Calculated properties

Crystal	Space group	Theory	CIELAB lightness L*	CIE 1976 a* coordinate	CIELAB b*	C*_ab
hexagonal La2PdSb2	No. 186	r2SCAN+rVV10	69	1	2	2